Calculated properties

formula & case & method & remark & absolute difference in E$_{vac}$ between the top and bottom surfaces [eV] \\
\hline
a free-standing (001) film of 6 cation layers cut from tetragonal (P42/nmc) ZrO2 & indexed on a 3.6 × 3.6 × 5.2 Å cell, with 3 H2O taken up on each face per 26 Å² cell & HSE06 on r²SCAN+rVV10 geometries & not checked against measurements; the film left that phase as it relaxed, and what it became depends on the search; some molecules are loosely bound and turn easily; sensitive to the arrangement of H & 0.19 \\
unsupported (010) nanosheet comprising 6 cationic layers of m-HfO$_{2}$ (P21/c) & 2 O replaced by NH on each surface per 26 Å² cell & PBEsol on r²SCAN+rVV10 geometries & not checked against measurements; sensitive to the arrangement of H & 0.00 \\
unsupported ($\bar{1}$11) nanosheet comprising 2 cationic layers of m-Hf$_{0.5}$Zr$_{0.5}$O$_{2}$ (P21/c) & layered Hf/Zr ordering, 4 adsorbed H$_{2}$O per face, 44 Å² surface cell & LDA on r²SCAN+rVV10 geometries & not checked against measurements; some molecules are loosely bound and turn easily; sensitive to the arrangement of H & 0.01 \\